compound & symmetry & case & theory & remark & result \\
\hline
m-HfO$_{2}$ & - & sulfur dopant on an oxygen site, O sublattice position coordinated by 3 Hf atoms, mean separation 2.08 Å, total spin magnetization 0 μB (charge state +6), 1 μB (charge state +5), metastable state of the +5 defect & DD-r2SCAN + one-dimensional multiphonon theory with HSE06 coupling & it has rearranged away from the named sites; the same atoms are lower as another defect; one charge is never the lowest (negative U); an unsure charge correction; the carrier changes its orbital on the way; from an extrapolated curve; other routes probably dominate; such values missed their lab check badly, and real capture can be far faster & electron capture cross section by direct multiphonon emission at room temperature for the defect in charge state +6 6.8e-20 cm² \\
4H-SiC & #186 & carbon-site vacancy, C(k) site, total magnetization 1 μ_B (q = -1) and 0 μ_B (q = -2) & HISS + one-dimensional multiphonon theory with HSE06 coupling & one charge is never the lowest (negative U); this level is far from its measurements; depends on where the coupling is taken; such values missed their lab check badly, and real capture can be far faster & electron capture cross section by direct multiphonon emission at room temperature for the defect in charge state -1 8.2e-19 cm² \\